First-principles data

Task: estimate the r²SCAN+rVV10 result for Er2HfS5 (C2/m).
Answer: formation energy -2.1 eV per atom

Task: estimate the DFT-r2SCAN result for Ta6GeSb (Pm-3).
Answer: volume 18 Å³ per atom

Q: What does DFT-r2SCAN give for potassium tetraoxorhenate(VII) (I41/amd)?
A: The computed band gap is 4.7 eV.

Q: What does DFT-r2SCAN give for MgWMo2N6 (R3m) (temperature: 300)?
A: The lattice thermal conductivity in its best direction at 300 K by the Boltzmann equation in r2SCAN is 99.05 W/(m K), the mean lattice thermal conductivity with one isotope of each element at 300 K by the Boltzmann equation in r2SCAN is 95.50 W/(m K), the share of the heat-carrying phonons' scattering that is by four-phonon collisions at 300 K by the Boltzmann equation in r2SCAN is 1.7 %, the free path beyond which half of the heat is carried at 300 K by the Boltzmann equation in r2SCAN is 115.7 nm, the lattice thermal conductivity along a at 300 K by the Boltzmann equation in r2SCAN is 99.05 W/(m K) and the lattice thermal conductivity along b at 300 K by the Boltzmann equation in r2SCAN is 99.05 W/(m K).

Task: estimate the DFT-r2SCAN result for AlRhO3 (C2/m).
Answer: electronic permittivity by r2SCAN 5.17

Q: What does r²SCAN+rVV10 give for the (11-1) surface of ZrTiO4 (Pc)?
A: The surface energy is 1.5 J/m².

Task: estimate the DFT-r2SCAN result for CaMg2Pd (Cmcm).
Answer: Fermi velocity 6.67 10⁵ m/s

Q: What does DFT-r2SCAN give for RuGe (Pnma)?
A: The shear modulus is 87 GPa and the Young's modulus is 227 GPa.